* ZrC [Fm$\bar{3}$m, no. 225], V_Zr–O complex: r²SCAN+rVV10 on rescaled r²SCAN geometries (remark: not checked against measurements; the lone vacancy reconstructs, with host C displaced off the lattice sites) log10 of the vacancies per host atom needed to trap half of the O (100 °C) -60.6, log10 of the vacancies per host atom needed to trap half of the O (400 °C) -33.2, log10 of the vacancies per host atom needed to trap half of the O (800 °C) -20.5
* amorphous oxide of In and Ga in the atomic ratio 3:1, In atom (bonded to 5 O and 1 H; to 5 O without the defect; 2.38 Å from the defect) at two interstitial H from a split H2 (charge 0; as one H on metal and a hydroxyl; the metals nearest to either H are In at 1.9 Å, In at 2.4 Å, Ga at 2.4 Å, In at 2.5 Å and In at 2.9 Å): r2SCAN (remark: not checked against measurements; a learned potential made the glass; with the core hole its sign may differ) initial-state In 1s binding-energy shift (relative to its element's mean in the defect-free film) 0.47 eV, initial-state In 1s binding-energy shift (relative to the same atom without the defect) 0.11 eV
* bare Ti(0001), ordered monolayer of the amine C4H11N (R-NH2 → RNH2*, R = butyl), 5.39 molecules per nm², 2 per cell: rev-vdW-DF2 (remark: this kind of calculation missed its lab check; r2SCAN+rVV10's magnetism here may be an artefact; without spin, though the layer may be magnetic) monolayer thickness (from the uncoated surface's top atom to the molecules', not counting H) 7.6 Å
* bare diamond(100), with symmetric dimers (2×1), C atom (in C5H7O2; bonded to O and 2 C, and to C of the surface) of reacted acetylacetone (enol) (split into C5H7O2 (on C) and H (on C)), coverage 0.99 per nm²: r²SCAN on r²SCAN+rVV10 geometries (remark: other products may be lower) Bader charge of C (ground state) 0.46 e, Bader charge of C (with the core hole, counting its charge) -0.52 e, adsorbate's gain of Bader electrons with the core hole (which overstates the charge transfer) 0.69
* antipolar ZrO$_2$, orthorhombic, SG 61 (Pbca), clamped to the polar phase's (101) plane at +2% biaxial strain, in its own lowest orientation: HSE06 on r²SCAN+rVV10 geometries (remark: not checked against measurements) energy relative to the polar Pca21 film 3.0 meV per formula unit
* gas-phase dissociative ionization e⁻ + InMe2(NEtMe) → InMe2 + NEtMe⁺ (rearranged) + 2 e⁻: CCSD(T)//ωB97X-D3(BJ) (remark: not checked against measurements) thermochemical threshold energy at 0 K 8.02 eV
* dissociation of adsorbed (CH$_3$)$_3$CNH$_2$ into adsorbed (CH$_3$)$_3$CNH and H on CO-precovered Mo(110) (10.7 CO per nm²), 1.12 nm² cell: harmonic transition-state theory on r²SCAN+rVV10//rev-vdW-DF2 (remark: the same calculation in rev-vdW-DF2 missed its lab check on clean surfaces' barriers; may be too fast, as any rise to the separated fragments isn't counted) log10 of the forward rate constant in s⁻¹ (200 °C) 2.4, log10 of the forward rate constant in s⁻¹ (300 °C) 3.8, log10 of the forward rate constant in s⁻¹ (400 °C) 4.8, log10 of the reaction probability per collision from the gas (300 °C, if the layer doesn't block it) -8.8
* pre-reaction complex for the gas-phase abstraction reaction Ta(CH$_3$O)$_5$ + NH$_2$ → Ta(CH$_3$O)$_4$(HCHO) + NH$_3$, doublet: ωB97M-V//ωB97X-D3(BJ) (remark: not checked against measurements) enthalpy at 298 K relative to the separated reactants -52.6 kJ/mol
* Si(100)-(2×1) slab with one OH at the same end of every dimer in a row and one H at the opposite end, C atom (in C12H31MoN4; bonded to N and 3 C; one of 2 alike) of reacted Mo(NtBu)2(NMe2)2 (turned into C12H31MoN4 (with H from the slab, on O)), coverage 0.42 per nm²: r²SCAN ΔSCF on r²SCAN+rVV10 geometries (remark: not checked against measurements; the surface is metastable, as it has a lower form; other products may be lower) core-level C 1s binding-energy shift (relative to C bonded to N and 3 C in gaseous Mo(NtBu)2(NMe2)2) -0.24 eV, initial-state part of the C 1s shift (relative to C bonded to N and 3 C in gaseous Mo(NtBu)2(NMe2)2) 0.57 eV, final-state (screening) part of the C 1s shift (relative to C bonded to N and 3 C in gaseous Mo(NtBu)2(NMe2)2) -0.81 eV
* HfF4(-111), reaction Hf(acac)* + F* + Hacac(g) → Hf(acac)2* + HF(g) at a top Hf atom (originally bonded to 6 F), 1.78 nm² cell: r²SCAN+rVV10 (remark: not checked against measurements) reaction energy of the ligand's uptake -0.46 eV
* amorphous InGaZnO4 (cooled at 3 K/ps), Zn atom (with a share of the trapped electrons; neighbours O at 1.94, 2.08 and 2.32 Å; H at 1.75 Å; nearest metal Ga at 2.53 Å; 1.33 Å from the defect) at an O vacancy holding one H (charge -1; as H on metal; the missing O was bonded to 1 In, 1 Ga and 2 Zn; nearest metals Zn at 1.3 Å, Ga at 1.9 Å, Zn at 1.9 Å, In at 2.6 Å and Ga at 3.2 Å): HSE06 on r²SCAN geometries (remark: such values missed their lab check; a learned potential made the glass; it may ionize in a larger cell; metals trap two of the electrons, and in HSE06 such forms are almost never as stable as charge +1) quadrupole coupling C_Q of ⁶⁷Zn -24.9 MHz, field-gradient asymmetry η 0.32
* diffusion of the Si self-interstitial along the coincidence interface of Si-terminated CoSi2(111) with Ru(0001), matched at 7:13 surface cells, rotated by 5.2°, Ru strained by 2% and 2%: RPBE (remark: the same calculation in r2SCAN missed its lab check; an idealized interface; metastable, as the host can rebuild around the defect; the defect's lowest form includes an antisite, and might come apart) migration barrier in the easiest direction minus the bulk's, plus the segregation energy -2.06 eV
* α-cristobalite SiO$_2$(101) with a single-silanol density of 4.9 nm⁻², reaction Ta-O-H* + AlMe3 → Ta-O-AlMe2* + CH4 (next cycle's ligand exchange; following O-H* + TaCl5 → O-TaCl4* + HCl and then O-TaCl4* + H2O → O-TaCl3(OH)* + HCl and then O-TaCl3(OH)* + H2O → O-TaCl2(OH)2* + HCl and then O-TaCl2(OH)2* + H2O → O-TaCl(OH)3* + HCl and then O-TaCl(OH)3* + H2O → O-Ta(OH)4* + HCl; the grafted Ta is bonded to one O and one OH of the surface), 1.63 nm² cell: r²SCAN+rVV10 highest occupied level of the slab (after the step, with any gaseous product gone, relative to vacuum) -6.24 eV, lowest unoccupied level of the slab (after the step, with any gaseous product gone, relative to vacuum) -2.28 eV, change in the cell's outward dipole (after the step, with any gaseous product gone, from the surface before the step) -0.25 e Å
* MgZnO2 (Pmc21) with Sb on 3.12% of the Mg sites (6.6×10²⁰ cm⁻³), ordered alloy, periodic array of neutral dopants, at the undoped r2SCAN lattice, no spin-orbit coupling: TASK on r²SCAN geometries (remark: the same calculation in HSE06 missed its lab check) optical effective mass along a (undoped host with as many electrons in rigid bands) 0.446 m_e, optical effective mass along b (undoped host with as many electrons in rigid bands) 0.473 m_e, optical effective mass along c (undoped host with as many electrons in rigid bands) 0.458 m_e
* Ga$_2$O$_3$ in the amorphous state, O atom (bonded to 3 Ga at 1.86 to 1.91 Å), defect-free, quenched sample 7: r2SCAN (remark: such values missed their lab check; a learned potential made the glass) quadrupole coupling C_Q of ¹⁷O 7.47 MHz, field-gradient asymmetry η 0.06
* lone Mg ad-atom on Al(110): transition-state theory on PBEsol with r²SCAN+rVV10's prefactor (remark: the same calculation in r2SCAN+rVV10 missed its lab check on barriers) rate per path of hopping in the second easiest direction (25 °C) 4.1 s⁻¹, rate per path of hopping in the second easiest direction (100 °C) 1100 s⁻¹, rate per path of hopping in the second easiest direction (250 °C) 650000 s⁻¹, rate per path of hopping in the second easiest direction (400 °C) 2.2e+07 s⁻¹
* reaction Si2Cl6* → 2 SiCl3* on Si-terminated tetragonal MoSi2(112) precovered with 16.9 Si per nm², 1.24 nm² cell: harmonic transition-state theory on optB88-vdW//rev-vdW-DF2 (remark: the same calculation in rev-vdW-DF2 missed its lab check on clean surfaces' barriers; the surface itself rearranges; the layer rearranges into a lower form than its reference; the layer has a lower arrangement that the search missed; counts from the reactant's rearranged layer; a lower path, on which other bonds change too, may exist; DFT didn't follow the whole path; may be too fast, as any rise to the separated fragments isn't counted) log10 of the forward rate constant in s⁻¹ (200 °C) 4.9, log10 of the forward rate constant in s⁻¹ (300 °C) 6.3, log10 of the forward rate constant in s⁻¹ (400 °C) 7.3
* polar orthorhombic (Pca21) Hf0.5Zr0.5O2 with Sc on 3.12% of the cation sites and H on 1.56% of the anion sites, stress-free, one quasi-random Zr16Hf15ScO63H cell: PBEsol (remark: not checked against measurements) Hill bulk modulus 212 GPa, Hill shear modulus 106 GPa
* SnSSe (S-Sn-Se from the top) on ZrS$_2$ in the AbC AbC stacking, sites lettered from the bottom, anions in capitals, strained to a common lattice: optB86b-vdW (remark: not checked against measurements; sensitive to the choice of valence shells) interlayer spacing between the facing atomic planes 3.007 Å
* bare MgO(100), O atom (bonded to C and Ti, and to Mg of the surface; one of 4 alike) of intact adsorbed Ti(OiPr)4, coverage 0.57 per nm²: r²SCAN ΔSCF on r²SCAN+rVV10 geometries (remark: its lab check passed, but had no case like this) core-level O 1s binding energy (from the vacuum level of the adsorbate-free surface, calibrated to one measured line) 535.47 eV, core-level O 1s binding-energy shift (relative to the substrate's own line) 1.60 eV, initial-state part of the O 1s shift (relative to the substrate's own line) 1.81 eV, final-state (screening) part of the O 1s shift (relative to the substrate's own line) -0.21 eV
* aminated monoclinic HfO$_2$(001) with 3.8 bridging NH$_2$ and 3.8 bridging OH per nm², band of the symmetric C-H stretch of CH3 bonded to Si (3 modes per cell) at the reacting site after the step N-H* + SiMe3(NMe2) → N-SiMe3* + HNMe2, 1.1 nm² cell: r²SCAN+rVV10 (remark: such values missed their lab check in r2SCAN+rVV10; the product may have lower forms) harmonic wavenumber (intensity-weighted mean) 3000 cm-1, anharmonic wavenumber (Morse estimate) 2871 cm-1, harmonic wavenumber with D in place of H 2156 cm-1
* dissociation of adsorbed SiH$_3$Cl into adsorbed SiH$_3$ and adsorbed Cl on the Si-terminated (011) surface of PtSi (b < a < c setting) precovered with 5.1 F per nm², 1.58 nm² cell: optB88-vdW//rev-vdW-DF2 (remark: the same calculation in rev-vdW-DF2 missed its lab check on clean surfaces' barriers) activation barrier from the adsorbed reactant 1.45 eV, energy of the transition state relative to the gas-phase reactant 1.00 eV, energy of the transition state less that on the clean surface, both relative to the gas 0.89 eV
* amorphous In-Ga-Zn-O (In:Ga:Zn = 3:2:1), O atom (bonded to 2 In and 1 Zn at 1.92 to 2.12 Å), defect-free, quenched sample 3: r2SCAN (remark: such values missed their lab check; a learned potential made the glass) quadrupole coupling C_Q of ¹⁷O 3.41 MHz, field-gradient asymmetry η 0.58
* amorphous In-Ga-Zn-O (In:Ga:Zn = 5:1:3), O atom (bonded to 3 In and 1 Zn; 3.92 Å from the defect) at an O vacancy with one H 2.4 Å away (charge -1; as H on metal; the missing O was bonded to 2 In, 1 Ga and 1 Zn; the metals nearest to the vacant site are In at 1.5 Å, In at 1.8 Å, Zn at 2.6 Å, Ga at 2.9 Å and Zn at 3.7 Å): LAK on r²SCAN geometries (remark: such values missed their lab check; a learned potential made the glass; it may ionize in a larger cell; metals trap two of the electrons, and in HSE06 such forms are almost never as stable as charge +1) quadrupole coupling C_Q of ¹⁷O -1.73 MHz